DFT results

Mn3Co3Si2 (manganese cobalt silicide) (space group P-4m2)
functional: DFT-LDA
magnetic moment per atom: 1.12 μB/atom

HfTiSe4 (hafnium titanium selenide) (space group C2/m)
functional: DFT-LDA
N(E) within ~0.2 eV of EF: 0.208 states/eV per atom